Computed values

crystal; symmetry; case; theory; remark; result
gaseous Al(CF3)3⁻; -; doublet, anion of: tris(trifluoromethyl)aluminium; ωB97X-D3(BJ); -; ZPE correction 1.090 eV
MoSSe/WSe₂ van der Waals bilayer (AbA BcB, upper layer ordered S-Mo-Se from the interface); -; sites lettered from the bottom, anions in capitals, strained to a common lattice; rev-vdW-DF2; not checked against measurements; "valence-band maximum (VBM) vs. vacuum above the slab -4.759 eV; CB edge position vs. top vacuum level -4.019 eV"
[TaOF₃(OH)(H₂O)]⁻ + HF = [TaF₄(OH)₂]⁻ + H₂O (aqueous); -; -; ωB97M-V/SMD//B3LYP-D4 with 12 explicit outer waters plus a DLPNO-CCSD(T) correction found without them; not checked against measurements, and ωB97M-V/SMD's mean absolute error on binding constants is 1.8 log units; log10 equilibrium constant (25 °C) 0.0
amorphous indium-zinc oxide (1:1 In:Zn); -; O atom (bonded to 3 In and 1 Zn at 1.98 to 2.33 Å), defect-free, quenched sample 2; r2SCAN with semicore states; "such values missed their lab check; a learned potential made the glass"; nuclear quadrupole coupling constant C_Q of ¹⁷O -2.59 MHz
the intermediate in the aqueous cleavage of the Si-O bond of Si(C2H5)(OH)2-OSiH3 (a cluster model of a low-k film or a silane's monolayer) by water (helped by H3PO4); -; "3 further explicit waters, etchant at 1 mol/L, associative path; at this point: adduct"; ωB97M-V/SMD//B3LYP-D4; -; "Wiberg index of the scissile Si–O bond to the leaving group 0.57; IAO net charge q(Si) of the central atom 1.76 e; IAO charge on the leaving O -1.01 e"
uncovered Ru(0001) vs. AlN(0001) with fractional coverages of 0.75 for NH₂ and 0.25 for NH₃ on the outermost Al sites; -; "initial uptake of bis(ethylcyclopentadienyl)ruthenium after the inhibitor butanal (100 Pa; a layer with a one-molecule gap in each cell wherever it stays), precursor at 10 Pa"; transition-state theory on r2SCAN+rVV10 (no better than guessing on published processes); "this method missed its lab check on sticking probabilities; first steps on ideal surfaces, not a film's selectivity; this approach missed its lab check on selectivity; uptake on AlN is rough; uptake on Ru(0001) may be too high"; "log10 of the uptake rate ratio of Ru(0001) to AlN at 150 °C 36.6; log10 of the uptake rate ratio of Ru(0001) to AlN at 250 °C 30.5; log10 of the uptake rate ratio of Ru(0001) to AlN at 350 °C 26.2"
orthorhombic Sr₂Pd; Pnma; r2SCAN structure, axes b < a < c; PBEsol + Boltzmann transport with a constant mean free path; not checked against measurements; "relative resistivity change in a transverse magnetic field (orbital effect, averaged over three axes, B times mean free path of 100 T nm) 2.9 %; relative resistivity change in a transverse magnetic field (orbital effect, averaged over three axes, B times mean free path of 1000 T nm) 110 %; longitudinal orbital magnetoresistance Δρ/ρ at Bℓ = 100 T nm, averaged over three axes 0.72 %; longitudinal orbital magnetoresistance Δρ/ρ at Bℓ = 1000 T nm, averaged over three axes 10 %"
(Be, W) co-doped rutile TiO₂ with 1 Be and 1 W on Ti sites in 8 formula units; -; lowest arrangement found, stress-free, space group P1, the ideal rutile cell's axes a ≤ b; DFT (PBEsol); "not checked against measurements; the rutile cell is partly reconstructed; the cell is polar, so this may be a frozen ferroelectric's response; undoped rutile TiO2 comes out much too soft; includes local shifts around the defects"; ionic polarization calculated from formal charges 22.0 μC cm⁻²